low-density amorphous structure of InGaZnO4 at 4.75 grams per cubic centimetre, O atom (of a hydroxyl; neighbours Zn at 1.91 Å (which has 3 O), Ga at 1.95 Å (4 O); H at 0.972 Å; 0.97 Å from the defect) at interstitial H (charge +1; as a hydroxyl; nearest metals Zn at 2.4 Å, Ga at 2.5 Å, Zn at 2.7 Å, Zn at 3.3 Å and Zn at 3.3 Å) / r2SCAN with half a core hole (remark: such values missed their lab check; a learned potential made the glass; includes a lasting rearrangement of the glass) / oxygen K-edge absorption threshold shift ΔE relative to the same atom in the absence of the defect 1.90 eV / O K-edge absorption centroid shift relative to the same atom without the defect 1.32 eV
amorphous In-Ga oxide (In:Ga = 3:1), O atom (neighbours Ga at 1.89 Å (which has 4 O), Ga at 1.97 Å (4 O), In at 2.23 Å (6 O), In at 2.43 Å (5 O); 3.97 Å from the defect) at an O vacancy (charge +2; the missing O was bonded to 2 In and 2 Ga; nearest metals Ga at 2.0 Å, Ga at 2.1 Å, In at 2.6 Å, In at 2.7 Å and In at 3.6 Å) / r2SCAN with a full core hole (remark: such values missed their lab check; a learned potential made the glass) / oxygen K-edge absorption threshold shift ΔE relative to the same atom in the absence of the defect 0.27 eV / O K-edge absorption centroid shift relative to the same atom without the defect -0.21 eV
a-InGaO (In:Ga = 1:2), O atom (neighbours Ga at 1.85 Å (which has 4 O), Ga at 1.92 Å (4 O), In at 2.11 Å (5 O); 2.26 Å from the defect) at an O vacancy (charge +2; the missing O was bonded to 1 In and 2 Ga; nearest metals Ga at 2.0 Å, Ga at 2.3 Å, In at 2.5 Å, Ga at 2.9 Å and Ga at 3.1 Å) / r2SCAN with a full core hole (remark: such values missed their lab check; a learned potential made the glass) / oxygen K-edge absorption threshold shift ΔE relative to the same atom in the absence of the defect 0.27 eV / O K-edge absorption centroid shift relative to the same atom without the defect -0.62 eV
non-crystalline In–Ga–Zn oxide with [In]:[Ga]:[Zn] = 1:2:1, O atom (neighbours Ga at 1.82 Å (which has 4 O), Ga at 1.85 Å (4 O), In at 2.30 Å (4 O); 3.62 Å from the defect) at an O vacancy (charge 0; the missing O was bonded to 1 In and 3 Ga; nearest metals Ga at 1.4 Å, In at 2.0 Å, Ga at 2.3 Å, Ga at 2.6 Å and Ga at 3.5 Å) / r2SCAN with half a core hole (remark: such values missed their lab check; a learned potential made the glass) / oxygen K-edge absorption threshold shift ΔE relative to the same atom in the absence of the defect -0.55 eV / O K-edge absorption centroid shift relative to the same atom without the defect -0.18 eV
non-crystalline In–Ga–Zn oxide with [In]:[Ga]:[Zn] = 3:1:2, O atom (neighbours Ga at 1.88 Å (which has 4 O), In at 2.08 Å (5 O), Zn at 2.16 Å (4 O), In at 2.28 Å (6 O); 2.06 Å from the defect) at an O vacancy (charge +2; the missing O was bonded to 1 In, 1 Ga and 1 Zn; nearest metals Zn at 1.8 Å, Ga at 2.0 Å, In at 2.6 Å, In at 3.3 Å and In at 3.4 Å) / r2SCAN with a full core hole (remark: such values missed their lab check; a learned potential made the glass; the structure isn't a minimum in HSE06) / oxygen K-edge absorption threshold shift ΔE relative to the same atom in the absence of the defect -0.14 eV / O K-edge absorption centroid shift relative to the same atom without the defect -0.38 eV
a-InGaO (In:Ga = 2:1), O atom (neighbours In at 2.05 Å (which has 5 O), In at 2.06 Å (5 O), In at 2.16 Å (6 O); 2.6 Å from the defect) at an O vacancy (charge +2; the missing O was bonded to 4 In; nearest metals In at 2.3 Å, In at 2.4 Å, In at 2.5 Å, In at 2.8 Å and In at 3.0 Å) / r2SCAN with a full core hole (remark: such values missed their lab check; a learned potential made the glass) / oxygen K-edge absorption threshold shift ΔE relative to the same atom in the absence of the defect -0.19 eV / O K-edge absorption centroid shift relative to the same atom without the defect 0.04 eV